Computed values

| Crystal | Space group | Case | Theory | Remark | Result |
|---|---|---|---|---|---|
| zinc-blende SiGe | F-43m, no. 216 | Fe$_{\mathrm{Si}}$ defect, an ordered alloy, charge -2, spin 2, about Td symmetry, nucleus: Si with 4 Ge at 2.39 to 2.41 Å, 7.87 Å from the atom with the most spin, mean of 12 alike | DD-PBE0 on HSE06 geometries | - | net spin within the atom's Voronoi cell 0.003 electrons |
| hydroxylated monoclinic ZrO$_2$(-111) surface (4.5 bridging OH/nm²) | - | O atom (bonded to C) of intact adsorbed CO, adsorption density 0.75 nm⁻² | r2SCAN ΔSCF on r2SCAN+rVV10 geometries | its lab check passed, but had no case like this | initial-state contribution to the O 1s core-level shift relative to the substrate peak 4.04 eV |
| bare tetragonal SrTiO3(001), TiO2-ended | - | ordered monolayer of the thiol C6H6S (R-SH → RS* + H*, R = phenyl, H* on a surface anion), coverage 2.2 molecules nm⁻², 2 per surface cell | rev-vdW-DF2 | this kind of calculation missed its lab check | height of the monolayer's topmost atom above that of the uncoated surface, excluding hydrogen atoms 3.4 Å |
| amorphous indium-gallium oxide (3:1 In:Ga) | - | O atom (bonded to 3 In at 2.12 to 2.21 Å), pristine, quenched model 8 | r2SCAN | such values missed their lab check; a learned potential made the glass; the sign means little, as η is near 1 | ¹⁷O C_Q 1.98 MHz; quadrupolar asymmetry 0.93 |
| 4H-SiC (P63mc) with Be on 2.78% of the C sites (1.3×10²¹ cm⁻³) | - | periodic array of neutral dopants, site beside 4 Si (quasi-cubic), at the undoped r2SCAN lattice, site symmetry 3m, no spin-orbit coupling | TASK on r2SCAN geometries | not checked against measurements; another form is close in energy, and other methods may prefer it; the valence band edge is ill-defined | ΔE$_{VBM}$ (doped − undoped, lowest sublevel, maj. spin) -0.182 eV; majority-spin spectral weight of the lowest VBM sublevel 68 %; ΔE on doping, 2nd-lowest split VBM level (majority spin) 0.914 eV; spectral weight of the second-lowest VBM-derived level (majority spin) 27 % |
| subsurface Cl_i in Mo$_3$Si(110) (Si termination) | - | 1.5 Cl nm⁻², minimum-energy site for 2.15 Å ≤ depth ≤ 4.3 Å | r2SCAN+rVV10 on rescaled rev-vdW-DF2 geometries | the same calculation in rev-vdW-DF2 missed its lab check on pure metals | solution energy E$_{sol}$ of Cl relative to HCl(g) − ½ H$_2$(g) (E$_{sol}$ < 0 exothermic) 7.71 eV; energy difference ΔE with respect to Cl at the surface adsorption site 8.73 eV |
| c-Si | - | Mn$_{\mathrm{i}}$-Ga$_{\mathrm{Si}}$ complex, total spin moment of 5 μB in the +1 charge state and 4 μB in the 0 charge state | HISS | such values missed their lab check | photoluminescence linewidth at 0 K for recombination of a conduction-band electron with the defect in charge state +1 0.10 eV; 0 K emission peak width (FWHM) for capture of a VBM hole by the 0 charge state 0.12 eV |
| Mo2C | Pbcn | Ag migration by the vacancy mechanism, on Mo's site, paired with a vacancy of Mo, axes a < c < b | RPBE on r2SCAN geometries | the same calculation in r2SCAN missed its lab check | diffusion activation energy at constant vacancy concentration 2.50 eV |
| pristine RuAl(110) | - | C atom (bonded to H and 2 C, and to Ru of the surface; one of 3 alike) of intact adsorbed Pt(MeCp)Me3, adsorption density 1.00 nm⁻² | r2SCAN+rVV10 | partly dissociated, with a bond stretched by over 18%; at best metastable, as a reacted form is lower | d(C–H) 1.09 Å; d$_{min}$(C–C) 1.44 Å; maximum C–C bond length 1.48 Å; adsorbate–surface C–Ru bond length 2.22 Å; height h above the top non-H atom of the adsorbate-free slab 2.1 Å |
| Cd-doped layered hexagonal ZnO (8.33% of cation sites, layers held flat) | - | in-plane cell vectors of the wurtzite phase's (0001) plane scaled by -3% biaxial strain, one special quasi-random Zn$_{44}$Cd$_4$O$_{48}$ cell | r2SCAN+rVV10 | - | cell volume normalised by the number of cation sites 24.40 Å^3; c/a ratio 1.787; in-plane film stress, averaged over the two in-plane directions (tensile > 0) -9.9 GPa |
| pristine InP(110) | - | surface P atom (bonded to 3 In, and to C of the adsorbate; 0.2 Å below the adsorbate-free surface's top heavy atom) beside intact adsorbed hexafluoroacetylacetone (enol), adsorption density 0.68 nm⁻² | PBEsol ΔSCF on r2SCAN+rVV10 geometries | its lab check passed, but had no case like this | binding energy E$_b$ of the phosphorus 2p3/2 level with respect to the vacuum level of the surface without adsorbates (calibrated to one measured line) 134.25 eV; binding energy offset of the phosphorus 2p3/2 photoemission peak from the substrate's own peak 0.75 eV |
| amorphous indium-gallium oxide (1:1 In:Ga) | - | O atom (bonded to 3 In and 1 Ga; 3.21 Å from the defect) at an O vacancy holding one H (charge +1; as H on metal; the missing O was bonded to 2 In and 2 Ga; nearest metals Ga at 1.6 Å, In at 2.2 Å, In at 2.3 Å, Ga at 2.6 Å and Ga at 3.6 Å) | r2SCAN | not checked against measurements; a learned potential made the glass; without the cell's charged background, about 0.2 eV higher per unit of positive charge; with the core hole its sign may differ | ΔE$_B$(O 1s, initial state) with respect to the pristine-film O average 0.36 eV; defect-induced initial-state shift in the O 1s binding energy of the same atom 0.04 eV |
| amorphous In-Ga-Zn oxide (In:Ga:Zn = 1:3:6) | - | Zn atom (bonded to 4 O; 3.61 Å from the defect) at interstitial H (charge -1; as a hydroxyl; nearest metals Zn at 2.5 Å, Ga at 2.5 Å, Zn at 2.5 Å, Ga at 2.7 Å and Zn at 3.0 Å) | r2SCAN | not checked against measurements; a learned potential made the glass; metals trap two of the electrons, and in HSE06 such forms are almost never as stable as charge +1; includes a lasting rearrangement of the glass; without the cell's charged background, about 0.2 eV higher per unit of positive charge; with the core hole its sign may differ | ΔE$_B$(Zn 1s, initial state) with respect to the pristine-film Zn average -0.27 eV; defect-induced initial-state shift in the Zn 1s binding energy of the same atom 0.19 eV |
| zinc-blende ZnS | - | Si$_{\mathrm{S}}$ defect | r2SCAN | - | minimum Si–S interatomic distance in charge state +4 2.28 Å; off-center displacement of Si (charge state +4) 1.98 Å; minimum Si–Zn interatomic distance in charge state -1 2.27 Å; off-center displacement of Si (charge state -1) 0.07 Å |
| interstitial Rh in a-SiCN:H with 21 at.% H | - | net charge +1, mean of the cells | r2SCAN | not checked against measurements; the glass is a bond-switching model; the guest binds to a flaw of the glass in some cells; may be too low, as a lower state was found | energy barrier to migrate 10 Å from the most stable site 3.57 eV |
| the aqueous cleavage of the Nb-N bond of NbO(OH)2-NHNbO(OH)2 (a cluster model of the oxidised surface of a nitride of Nb) by water | - | 3 further explicit waters, in pure water, hydrolysis | LC-ωPBE-D3(BJ)/SMD//B3LYP-D4 | this method missed its lab check; includes the metal's uptake of water; the metal may hold too few waters; forms with a further bridge, which can be much lower, were left out | ΔG of the reactant complex vs. separated reactants (25 °C) -85.4 kJ/mol; free energy change from the separate reactants to the Nb-N bond-breaking transition state at 25 °C -54.2 kJ/mol; free energy of the product complex with respect to the isolated reactants at 25 °C -132.7 kJ/mol |
| the reaction Mo(CH2CHCH2)Cp(CO)2* → MoCp(CO)2* + CH2CHCH2* on Mo(321) precovered with 10.8 H per nm² | - | 1.67 nm² cell | rev-vdW-DF2 | this method missed its lab check on clean surfaces' barriers; an adsorbate's ring lies on the surface, and has nearly left its metal | E$_a$ from the adsorbed reactant 0.67 eV |
| amorphous indium gallium zinc oxide with an atomic ratio of In:Ga:Zn = 2:3:1 | - | Ga atom (bonded to 5 O; 2.46 Å from the defect) at interstitial H (charge +1; as a hydroxyl; nearest metals Ga at 2.4 Å, Ga at 2.5 Å, Ga at 3.2 Å, Ga at 3.2 Å and In at 3.5 Å) | r2SCAN | not checked against measurements; a learned potential made the glass; includes a lasting rearrangement of the glass; without the cell's charged background, about 0.2 eV higher per unit of positive charge; with the core hole its sign may differ | ΔE$_B$(Ga 1s, initial state) with respect to the pristine-film Ga average -0.12 eV; defect-induced initial-state shift in the Ga 1s binding energy of the same atom 0.13 eV |
| (CH$_3$)$_3$CNH$_2$* → CH$_3$C(CH$_2$)(CH$_3$)NH$_2$* + H* on Ru(0001) at a DMBD precoverage of 1.3 nm⁻² | - | 1.59 nm² cell, dmbd: 2,3-dimethylbutadiene | harmonic transition-state theory on RPBE//rev-vdW-DF2 | any barrier to entering the layer is left out; may be too fast, as any rise to the separated fragments isn't counted | log10 of the reactive sticking coefficient at 300 °C, neglecting site blocking by the layer -11.1 |
| gas-phase reaction TaCl5(AsH3) → TaCl5 + AsH3 | - | - | a collision-limit estimate on ωB97M-V//PBE0-D3(BJ) | not checked against measurements | log10 of the upper limit to the high-pressure-limit rate constant (s⁻¹) at 200 °C 12.3 |
| amorphous indium gallium zinc oxide with an atomic ratio of In:Ga:Zn = 1:1:4 | - | O atom (bonded to 2 In and 2 Zn; 3.86 Å from the defect) at interstitial H (charge +1; as a hydroxyl; nearest metals Zn at 2.4 Å, Ga at 2.4 Å, Zn at 2.6 Å, In at 2.7 Å and Ga at 3.3 Å) | HSE06 on r2SCAN geometries | such values missed their lab check; a learned potential made the glass; includes a lasting rearrangement of the glass | ¹⁷O C_Q -1.76 MHz |
| TiSi | Pnma, no. 62 | Os$_{\mathrm{Ti}}$ defect | r2SCAN | - | net Bader charge of osmium -0.96 e; local magnetic moment on Os 0 μB; Ω$_{rel}$ -4.0 Å^3; minimum Os-Si distance 2.50 Å; minimum Os-Ti distance 3.22 Å |
| amorphous indium gallium zinc oxide with an atomic ratio of In:Ga:Zn = 1:4:1 | - | O atom (bonded to 1 In and 2 Ga at 1.85 to 2.14 Å), pristine, quenched model 7 | HSE06 on r2SCAN geometries | such values missed their lab check; a learned potential made the glass | ¹⁷O C_Q 5.49 MHz |
| Si monovacancy near the interface between SiO$_2$ and Si(111) | - | 0.9 Å deep in the Si from interface 1, site with 1 O and 3 Si bonds | r2SCAN | one site in one model; includes a wider rearrangement of the stack; the carrier is trapped on other atoms nearby; its rebonding leaves an atom further out short of a bond; a broken-symmetry spin state; the same calculation in HSE06 missed its lab check | (0/-1) charge transition level above the Si VBM 0.66 eV |